Simulation summary

Si₃GeSn₂ (space group No. 44), under uniaxial strain of +2% in the [010] direction; DFT (PBEsol); energy relative to the unstrained cell: 3.169 meV/atom; uniaxial stress, positive in tension: 2.074 GPa
ordered MgS₀.₅Se₀.₅ (space group No. 115), under uniaxial strain of -1.6% in the [001] direction; DFT-LDA; energy relative to the unstrained cell: 0.468 meV/atom; uniaxial stress, positive in tension: -0.372 GPa
NbTiSr₂O₆ (space group No. 87), (001) plane strained biaxially by +1.5%; MACE-MPA-0 (machine-learned potential); energy relative to the unstrained cell: 5.133 meV/atom; mean in-plane stress, positive in tension: 4.189 GPa
PtSnS₂Se₂ (space group No. 6), under uniaxial strain of +2.4% in the [010] direction; MACE-MPA-0+D3(BJ) (machine-learned potential); energy relative to the unstrained cell: 3.958 meV/atom; uniaxial stress, positive in tension: 2.413 GPa
HgGa2S4 (space group Ama2), +2.4% biaxial strain in the (001) plane; DFT (PBEsol); energy relative to the unstrained cell: 3.078 meV/atom; mean in-plane stress, positive in tension: 0.953 GPa
Al₄B₄N₄As₃P (space group No. 187), (0001) plane strained biaxially by +3%; PBE+D3(BJ); energy relative to the unstrained cell: 42.96 meV/atom; mean in-plane stress, positive in tension: 14.56 GPa
Co₆MoAl (space group No. 187), (112̄0) plane strained biaxially by +0.8%; SevenNet-l3i5 (machine-learned potential); energy relative to the unstrained cell: 1.241 meV/atom; mean in-plane stress, positive in tension: 2.187 GPa
CdZnSeTe (space group P3m1), -1.5% biaxial strain in the (10-10) plane; DFT (PBE); energy relative to the unstrained cell: 3.411 meV/atom; mean in-plane stress, positive in tension: -1.183 GPa
TaNbW2Mo2 (space group Amm2), +1.6% biaxial strain in the (100) plane, other dimensions held; MACE-MPA-0 (machine-learned potential); energy relative to the unstrained cell: 17.84 meV/atom; mean in-plane stress, positive in tension: 10.26 GPa
CuInC2O6 (space group R-3), +2.25% biaxial strain in the (0001) plane; SevenNet-l3i5 (machine-learned potential); energy relative to the unstrained cell: 6.492 meV/atom; mean in-plane stress, positive in tension: 4.232 GPa
cesium hexabromoselenate (space group No. 225), under uniaxial strain of +2.4% in the [111] direction; PBE+D3; energy relative to the unstrained cell: 1.309 meV/atom; uniaxial stress, positive in tension: 0.466 GPa
tungsten telluride, 2D sheet, isotropic in-plane strain of +0.5%; Stillinger-Weber (force field); energy relative to the unstrained cell: 0.589 meV/atom; mean in-plane stress, positive in tension: 0.507 N/m